triclinic KH2ICl8 [P-1]; r²SCAN+rVV10 shifted to the HSE06 gap; direct absorption onset at α = 1 μm⁻¹ 2.79 eV; calculated absorption onset relative to the band gap 0.04 eV; direct absorption onset at α = 10 μm⁻¹ 2.81 eV; α at 589 nm (direct transitions only) 0.00 per μm; η_max of an ideal 0.5 μm thick solar cell (direct transitions only) 7.2 %
monoclinic Sr2FeAs2O6 [C2/m]; r²SCAN+U; saturation magnetic polarisation J_s 0.30 T
tetragonal Tl4GaBr5 [I4/mmm]; r²SCAN+rVV10 shifted to the HSE06 gap; n_∞ 2.25; high-frequency dielectric constant 5.07; 589 nm refractive index 2.41; birefringence Δn at long wavelengths 0.014; birefringence at a wavelength of 589 nm 0.017; direct absorption onset at α = 1 μm⁻¹ 2.57 eV
tetragonal K3IF8 [I4/mmm]; DFT (r2SCAN); energy above the convex hull 20 meV per atom; cohesive energy of the solid 3.24 eV atom⁻¹; ρ_calc 3.30 g/cm3; formation energy with SOC -2.333 eV atom⁻¹